Computed values

1. Th4Pt4CdBi in P4/m, tetragonal: DFT (r2SCAN) formation enthalpy -1.15 eV atom⁻¹
2. ZnO in P6222, hexagonal: DFT (r2SCAN) formation enthalpy -1.50 eV atom⁻¹ [observed: ZnO (wurtzite, P63mc): formation enthalpy = -350 kJ/mol (300 K)]
3. AuGaZrO4 in C2/c: DFT (r2SCAN) formation enthalpy -2.25 eV atom⁻¹
4. RbLi6Ni2N3 in R-3m, rhombohedral: DFT (r2SCAN) formation enthalpy -0.34 eV atom⁻¹
5. Ba2Ca3O5 in R-3m, rhombohedral: DFT (r2SCAN) formation enthalpy -2.97 eV atom⁻¹
6. MgGa2GeO6 in C2/c, monoclinic: DFT (r2SCAN) formation enthalpy -2.21 eV atom⁻¹
7. Cd2BeO3 in Pca21, orthorhombic: DFT (r2SCAN) formation enthalpy -1.78 eV atom⁻¹
8. IrO(AsO4) in P212121, orthorhombic: r²SCAN+rVV10 formation enthalpy -0.93 eV atom⁻¹
9. Y2Cr2S5 in Pca21, orthorhombic: r²SCAN+rVV10 formation enthalpy -1.72 eV atom⁻¹
10. Cs2PbO3 in Cmcm: r²SCAN+rVV10 formation enthalpy -1.43 eV atom⁻¹
11. Be3SiS5 in P63mc: DFT (r2SCAN) formation enthalpy -0.83 eV atom⁻¹
12. TiAl in Pmma, orthorhombic: DFT (r2SCAN) formation enthalpy -0.42 eV atom⁻¹ [observed: TiAl (δ): formation enthalpy = -73.9 kJ/mol]
13. Sc4AlN5 in P63/mmc: DFT (r2SCAN) formation enthalpy -1.91 eV atom⁻¹
14. Pb2InGaTe5 in Cm, monoclinic: r²SCAN+rVV10 formation enthalpy -0.40 eV atom⁻¹
15. TaMn2GeC2 in P63/mmc, hexagonal: DFT (r2SCAN) formation enthalpy -0.22 eV atom⁻¹
16. WMoN4 in P63/mmc, hexagonal: DFT (r2SCAN) formation enthalpy -0.21 eV atom⁻¹
17. FeInIrS5 in P-1, triclinic: r²SCAN+rVV10 formation enthalpy -0.54 eV atom⁻¹
18. BiIr2O7 in Pca21, orthorhombic: r²SCAN+rVV10 formation enthalpy -0.92 eV atom⁻¹
19. Fe2O(AsO4) in C2/c, monoclinic: hybrid DFT (HSE06) formation enthalpy -1.54 eV atom⁻¹
20. MnGeO4 in I41md, tetragonal: r²SCAN+U formation enthalpy -1.88 eV atom⁻¹
21. AgInSe2 in P3m1: r²SCAN+rVV10 formation enthalpy -0.46 eV atom⁻¹ [observed: AgInSe2 (I-42d): formation enthalpy = -241.8 kJ/mol, or -0.6265 eV/atom]
22. BiS2 in Cmc21, orthorhombic: r²SCAN+rVV10 formation enthalpy -0.36 eV atom⁻¹
23. MgNi2O4 in I41/amd, tetragonal: r²SCAN+U formation enthalpy -1.56 eV atom⁻¹
24. KTlBiF6 in P31c, trigonal: DFT (r2SCAN) formation enthalpy -2.52 eV atom⁻¹
25. SrMo2O6 in P21/m: DFT (r2SCAN) formation enthalpy -2.29 eV atom⁻¹
26. GeS4 in P-4, tetragonal: r²SCAN+rVV10 formation enthalpy -0.11 eV atom⁻¹
27. Ba4CaGd3Y4O15 in Pm, monoclinic: DFT (r2SCAN) formation enthalpy -3.40 eV atom⁻¹
28. Y3FeNi in C2/m: DFT (r2SCAN) formation enthalpy -0.09 eV atom⁻¹
29. Sr3LaScN4 in P21/c: DFT (r2SCAN) formation enthalpy -1.18 eV atom⁻¹
30. SnS3 in P21/m, monoclinic: r²SCAN+rVV10 formation enthalpy -0.33 eV atom⁻¹
31. K2SiB6As in R-3m: DFT (r2SCAN) formation enthalpy -0.13 eV atom⁻¹
32. K2TeSe2 in Cmc21, orthorhombic: r²SCAN+rVV10 formation enthalpy -0.98 eV atom⁻¹